decomposition of AlH(CH₃)₂* to Al(CH₃)₂* + H* over Al/Ni-terminated NiAl(110) in the presence of coadsorbed CH₂CHCH₂ (3.2 nm⁻²), surface cell area 0.94 nm²
functional: rev-vdW-DF2
remark: this method missed its lab check on clean surfaces' barriers
activation energy (E_a) relative to the adsorbed reactant state: 0.28 eV
apparent activation barrier, referenced to the gas-phase reactant: -1.46 eV
transition-state energy relative to that on the clean surface, both referenced to the gas phase: 0.26 eV

the reaction MoOCl4* → MoOCl3* + Cl* on Si-terminated Mo3Si(110) precovered with 7.4 Cl per nm², 1.35 nm² cell
functional: rev-vdW-DF2
remark: this method missed its lab check on clean surfaces' barriers; the layer rearranges into a higher form than its reference, and a lower one may exist; only an estimate, as no saddle converged
activation energy (E_a) relative to the adsorbed reactant state: 1.19 eV

dissociation of adsorbed H₂ into 2 adsorbed H on Ir(211) precovered with 2.2 hexafluoroacetylacetonate per nm², 1.82 nm² cell, hfac: hexafluoroacetylacetonate
functional: rev-vdW-DF2
remark: this method missed its lab check on clean surfaces' barriers; it may split as it lands; the saddle is mainly another motion than the bond's breaking
activation energy (E_a) relative to the adsorbed reactant state: 0.06 eV

the reaction Ni(CH3NC(CH3)NCH2)(Me-amd)* → Ni(Me-amd)* + CH3NC(CH3)NCH2* on Ni(111), Me-amd: N,N'-dimethylacetamidinate
functional: optB88-vdW//rev-vdW-DF2
remark: the same calculation in rev-vdW-DF2 missed its lab check; the barrier may be too low, as DFT didn't follow the whole path; DFT didn't follow the whole path
activation energy (E_a) relative to the adsorbed reactant state: 0.97 eV

the reaction Ru(CH3C(O)CHC(CH2)O)(acac)* → Ru(acac)* + CH3C(O)CHC(CH2)O* on Al/Ru-terminated RuAl(110), acac: acetylacetonate
functional: rev-vdW-DF2
remark: this method missed its lab check; DFT didn't follow the whole path
activation energy (E_a) relative to the adsorbed reactant state: 1.33 eV

elementary step SiH₃CH₃* → SiH₂CH₃* + H* on the Si termination of tetragonal WSi₂(112) at 16.9 nm⁻² F precoverage, surface cell area 1.24 nm²
functional: r²SCAN+rVV10//rev-vdW-DF2
remark: the same calculation in rev-vdW-DF2 missed its lab check on clean surfaces' barriers; the surface itself rearranges; the layer rearranges into a lower form than its reference; the layer has a lower arrangement that the search missed; counts from the reactant's rearranged layer; the top may be too high, as its layer is in a higher form than the reactant's; may include a further rebuilding of the surface
activation energy (E_a) relative to the adsorbed reactant state: 1.72 eV

elementary step MoO₂Br₂* → MoOBr₂* + O* on the Si termination of tetragonal MoSi₂(112) at 6.5 nm⁻² Br precoverage, surface cell area 1.24 nm²
functional: RPBE//rev-vdW-DF2
remark: the surface itself rearranges; it may split as it lands; the layer has a lower arrangement that the search missed; the saddle has no imaginary mode on a rigid slab; the reactant is unbound in this method, so this means little
activation energy (E_a) relative to the adsorbed reactant state: 1.02 eV

HCN* → CN* + H*, Al/Cu-terminated θ-CuAl₂(101)
functional: r²SCAN+rVV10//rev-vdW-DF2
remark: the same calculation in rev-vdW-DF2 missed its lab check; a much lower path may exist
activation energy (E_a) relative to the adsorbed reactant state: 1.38 eV
apparent activation barrier, referenced to the gas-phase reactant: -0.17 eV

reaction TiCpCl3* → TiCl3* + (Cp)* on Al-terminated γ-TiAl(110) precovered with 7.3 Cl per nm², surface cell area 1.37 nm²
functional: r²SCAN+rVV10//rev-vdW-DF2
remark: the same calculation in rev-vdW-DF2 missed its lab check on clean surfaces' barriers; the surface itself rearranges; the energy of spin polarization is rev-vdW-DF2's; the layer rearranges into a lower form than its reference; the program warned about an electronic state; counts from the reactant's rearranged layer; the search may have missed a lower arrangement of the layer; may include a further rebuilding of the surface; the layer is metastable; a lower path may have been missed; only an estimate, as no saddle converged; the slab's lower magnetic state isn't used
activation energy (E_a) relative to the adsorbed reactant state: 2.57 eV

surface reaction Hf(NH)I₃_ads → Hf(NH)I₂_ads + I_ads on HfN(100), Hf/N termination
functional: optB88-vdW//rev-vdW-DF2
remark: the same calculation in rev-vdW-DF2 missed its lab check
activation energy (E_a) relative to the adsorbed reactant state: 0.60 eV

reaction Al(N(CH3)2)2(acac)* → Al(N(CH3)2)(acac)* + N(CH3)2* on Al/Cu-terminated η2-CuAl(001) (axes b < c < a), acac: acetylacetonate
functional: optB88-vdW//rev-vdW-DF2
remark: the same calculation in rev-vdW-DF2 missed its lab check
activation energy (E_a) relative to the adsorbed reactant state: 0.48 eV
apparent activation barrier, referenced to the gas-phase reactant: -2.95 eV

the reaction Si3H8* → SiH3SiHSiH3* + H* on Si-terminated MnP-type RhSi(011) (axes b < a < c) precovered with 4.4 CH2CHCH2 per nm², 1.58 nm² cell
functional: rev-vdW-DF2
remark: this method missed its lab check on clean surfaces' barriers; the saddle has no imaginary mode on a rigid slab; the barrier may be too low, as DFT didn't follow the whole path
activation energy (E_a) relative to the adsorbed reactant state: 1.26 eV
apparent activation barrier, referenced to the gas-phase reactant: 0.82 eV

SiH₃CH₃* → SiH₂CH₃* + H* over RuSi(110) in the CsCl structure type, Ru/Si-terminated, carrying 6.2 CO/nm², surface cell area 0.97 nm²
functional: r²SCAN+rVV10//rev-vdW-DF2
remark: the same calculation in rev-vdW-DF2 missed its lab check on clean surfaces' barriers; it may split as it lands
activation energy (E_a) relative to the adsorbed reactant state: 0.70 eV

decomposition of adsorbed SiCl₂CH₃ to adsorbed CH₃ and adsorbed SiCl₂ on Si/Ti-terminated Ti₅Si₃(0001)
functional: r²SCAN+rVV10//rev-vdW-DF2
remark: the same calculation in rev-vdW-DF2 missed its lab check; run without spin, with rev-vdW-DF2's change with spin added; the program warned about an electronic state
activation energy (E_a) relative to the adsorbed reactant state: 1.92 eV

dissociation of adsorbed CoCl₂ into adsorbed CoCl and Cl on Co/Si-terminated CoSi(100) with 20.5 preadsorbed Co atoms per nm², surface cell area 1.17 nm²
functional: optB88-vdW//rev-vdW-DF2
remark: the same calculation in rev-vdW-DF2 missed its lab check on clean surfaces' barriers; it may split as it lands
activation energy (E_a) relative to the adsorbed reactant state: 0.06 eV

ligand dissociation step AlH(Me-amd)(ad) → AlH(ad) + Me-amd(ad) on cobalt (0001), Me-amd: N,N'-dimethylacetamidinate
functional: optB88-vdW//rev-vdW-DF2
remark: the same calculation in rev-vdW-DF2 missed its lab check
activation energy (E_a) relative to the adsorbed reactant state: 1.04 eV

the reaction HCHO* → CH2* + O* on Ru(0001) precovered with 2.9 CH2CHCH2 per nm², 1.02 nm² cell
functional: RPBE//rev-vdW-DF2
activation energy (E_a) relative to the adsorbed reactant state: 0.75 eV
E_a,rev (from separately adsorbed products): 1.74 eV
transition-state energy relative to that on the clean surface, both referenced to the gas phase: 0.07 eV

the reaction RhF6* → RhF5* + F* on Al/Rh-terminated RhAl(110) precovered with 4.0 C2H5 per nm², 1.01 nm² cell
functional: r²SCAN+rVV10//rev-vdW-DF2
remark: the same calculation in rev-vdW-DF2 missed its lab check on clean surfaces' barriers; the layer rearranges into a higher form than its reference, and a lower one may exist; an adsorbed state may be short-lived; it may split as it lands; the top lies below the separated reactants or products
activation energy (E_a) relative to the adsorbed reactant state: -0.02 eV

the reaction H2* → 2 H* on Al/Sc-terminated Al3Sc(111) precovered with 8.6 Cl per nm², 1.16 nm² cell
functional: optB88-vdW//rev-vdW-DF2
remark: the same calculation in rev-vdW-DF2 missed its lab check on clean surfaces' barriers
activation energy (E_a) relative to the adsorbed reactant state: 0.66 eV
E_a,rev (from separately adsorbed products): 1.18 eV
apparent activation barrier, referenced to the gas-phase reactant: 0.58 eV

surface reaction CH₃CH₂I(ads) → C₂H₅(ads) + I(ads) on Cp-covered Rh(111) (1.9 Cp nm⁻²), surface cell area 1.57 nm²
functional: r²SCAN+rVV10//rev-vdW-DF2
remark: the same calculation in rev-vdW-DF2 missed its lab check on clean surfaces' barriers; the slab's lower magnetic state isn't used
activation energy (E_a) relative to the adsorbed reactant state: 0.38 eV
E_a,rev (from separately adsorbed products): 1.87 eV

the reaction Mo((CH3)3CN)2Cl2* → Mo(CH3C(CH2)(CH3)N)((CH3)3CN)Cl2* + H* on Mo(110) precovered with 11.4 O per nm², 1.75 nm² cell
functional: RPBE//rev-vdW-DF2
remark: the layer rearranges into a higher form than its reference, and a lower one may exist; it may split as it lands; the layer has a lower arrangement that the search missed; the barrier may be too high, as the path starts above the reactants' lowest state; the reactant is unbound in this method, so this means little
activation energy (E_a) relative to the adsorbed reactant state: 1.88 eV

TaF* → Ta* + F* elementary step on the (101̄2) facet of TaSi₂ (Si termination, 3.9 Cl/nm² precoverage), surface cell area 1.53 nm²
functional: r²SCAN+rVV10//rev-vdW-DF2
remark: the same calculation in rev-vdW-DF2 missed its lab check on clean surfaces' barriers
activation energy (E_a) relative to the adsorbed reactant state: 1.34 eV
transition-state energy relative to that on the clean surface, both referenced to the gas phase: 0.18 eV

surface step Ni(CO)* → Ni* + CO* on the Si-terminated (111) facet of NiSi₂ at 10.4 Si/nm² precoverage, surface cell area 1.15 nm²
functional: optB88-vdW//rev-vdW-DF2
remark: the same calculation in rev-vdW-DF2 missed its lab check on clean surfaces' barriers; the surface itself rearranges
activation energy (E_a) relative to the adsorbed reactant state: 1.34 eV
E_a,rev (from separately adsorbed products): 0.05 eV

the reaction NbCl5* → NbCl4* + Cl* on Si-terminated NbSi2(10-12) precovered with 9.8 H per nm², 1.53 nm² cell
functional: rev-vdW-DF2
remark: this method missed its lab check on clean surfaces' barriers; the surface itself rearranges; the layer rearranges into a higher form than its reference, and a lower one may exist
activation energy (E_a) relative to the adsorbed reactant state: 0.25 eV
apparent activation barrier, referenced to the gas-phase reactant: -1.27 eV
transition-state energy relative to that on the clean surface, both referenced to the gas phase: 0.95 eV

*(CH₃)₃CNH₂ → *CH₃C(CH₂)(CH₃)NH₂ + *H over Pt(111)
functional: RPBE//rev-vdW-DF2
activation energy (E_a) relative to the adsorbed reactant state: 1.12 eV
apparent activation barrier, referenced to the gas-phase reactant: 0.71 eV

the reaction SiH3N(C(CH3)(NCH(CH3)2))(CH(CH3)2)* → iPr-amd* + SiH3* on Ni-terminated δ-Ni2Si(100) (axes b < a < c), iPr-amd: N,N'-diisopropylacetamidinate
functional: rev-vdW-DF2
remark: this method missed its lab check; a lower, chelated state may have been missed; it probably has a faster way to split
activation energy (E_a) relative to the adsorbed reactant state: 1.00 eV

the reaction SiF3I* → SiF3* + I* on Si-terminated ZrSi2(021) (axes c < a < b)
functional: optB88-vdW//rev-vdW-DF2
remark: the same calculation in rev-vdW-DF2 missed its lab check; the saddle is mainly another motion than the bond's breaking
activation energy (E_a) relative to the adsorbed reactant state: 0.11 eV
apparent activation barrier, referenced to the gas-phase reactant: -0.35 eV

SiH₃CH₃* dissociation to SiH₂CH₃* + H* over Br-precovered (8.8 nm⁻²), Si-terminated C54-TiSi₂(111), surface cell area 1.36 nm²
functional: rev-vdW-DF2
remark: this method missed its lab check on clean surfaces' barriers; the surface itself rearranges; an adsorbed state may be short-lived; the layer has a lower arrangement that the search missed; the search may have missed a lower arrangement of the layer; may include a further rebuilding of the surface; the layer is metastable
activation energy (E_a) relative to the adsorbed reactant state: 0.96 eV

the reaction Co(CH3C(CH2)CH3)(tmeda)Cl* → Co(tmeda)Cl* + CH3C(CH2)CH3* on Al/Co-terminated CoAl(110), tmeda: tetramethylethylenediamine
functional: r²SCAN+rVV10//rev-vdW-DF2
remark: the same calculation in rev-vdW-DF2 missed its lab check; a bond is so stretched that an adsorbate may be little more than its pieces; the energy of spin polarization is rev-vdW-DF2's; may be too high, as its change with spin is borrowed; the slab's lower magnetic state isn't used
activation energy (E_a) relative to the adsorbed reactant state: 1.00 eV

the reaction CHCHCHCHCH* → CHCHCHCHC* + H* on Si-terminated Mo5Si3(110)
functional: rev-vdW-DF2
remark: this method missed its lab check
activation energy (E_a) relative to the adsorbed reactant state: 0.98 eV

the reaction AlH2(EtCp)* → AlH(EtCp)* + H* on Al-terminated Ni2Al3(10-11)
functional: r²SCAN+rVV10//rev-vdW-DF2
remark: the same calculation in rev-vdW-DF2 missed its lab check; an adsorbate's ring lies on the surface, and has nearly left its metal
activation energy (E_a) relative to the adsorbed reactant state: 0.47 eV

AlCpCl2(ads) → AlCpCl(ads) + Cl(ads) on Al/Ir-terminated IrAl (110)
functional: RPBE//rev-vdW-DF2
remark: an adsorbate's ring lies on the surface, and has nearly left its metal; the saddle has no imaginary mode on a rigid slab
activation energy (E_a) relative to the adsorbed reactant state: 0.43 eV